DFT results

When the recoil ejection of SiF(OH) from the surface of siloxane-reconstructed bare α-quartz SiO$_{2}$(0001) after addition of HF at 3.5 nm⁻² (1.44 nm² cell, 0 K, initial velocity along the outward normal given to the whole SiF(OH) unit, which is anchored by 2 Si-O bonds and whose Si sits 2.08 Å below the top atom) is calculated with r²SCAN, the mean Bader charge of the O bonded to it (before the kick) is -1.62 e.